First-principles data

Task: estimate the r2SCAN with HSE06 band edges result for Zr-site Co (Co_Zr) in monoclinic ZrO2 (in the growth that favours it most).
Answer: formation energy with Fermi level in mid gap 1.34 eV